DFT results

compound & symmetry & functional & mean distance from the Ag site to its 12 nearest neighbours [Å] \\
\hline
Ba2MgAgAu4Zn4 & #12 & r²SCAN & 2.946 \\